Ag2ZnF5 in Cc; r2SCAN shifted to the HSE06 gap; n(589 nm) at 4° from the a axis: 1.27; real part of the refractive index for E ∥ b at 589 nm: 1.54; refractive index at 589 nm nearly normal to the ab plane: 1.87
FeLiRbSe2 in I-4m2; r2SCAN shifted to the HSE06 gap; n(E ⊥ c) at 589 nm: 2.21; refractive index along the c axis at 589 nm: 2.09
Ti4Bi8O21 in C2; r2SCAN shifted to the HSE06 gap; real part of the refractive index for E ∥ b at 589 nm: 2.48; refractive index (589 nm, nearly ⊥ bc plane): 2.50; 589 nm refractive index for polarization 8° off the c-axis: 2.56
RhPdLi2F8 in Cmmm; r2SCAN shifted to the HSE06 gap; n (E ∥ a, λ = 589 nm): 1.93; real part of the refractive index for E ∥ b at 589 nm: 1.76; refractive index along the c axis at 589 nm: 2.37
KLuPo2 in P63/mmc; r2SCAN shifted to the HSE06 gap with spin–orbit coupling; n(E ⊥ c) at 589 nm: 3.86; refractive index along the c axis at 589 nm: 3.30
C7H5KO5S in P-1; r2SCAN+rVV10 shifted to the HSE06 gap; refractive index n at 38° from [010] (λ = 589 nm): 1.54; n(589 nm) at 28° from the a axis: 1.84; 589 nm refractive index for polarization 17° off the c-axis: 1.93
C13H7F6N5 in C2/c; r2SCAN+rVV10 shifted to the HSE06 gap; 589 nm refractive index for polarization 30° off the c-axis: 1.48; real part of the refractive index for E ∥ b at 589 nm: 1.85; n(589 nm) at 53° from the a axis: 2.00
Ni2ZnSrF8 in Cmmm; r2SCAN+U shifted to the HSE06 gap; n (E ∥ a, λ = 589 nm): 1.51; real part of the refractive index for E ∥ b at 589 nm: 1.50; refractive index along the c axis at 589 nm: 1.54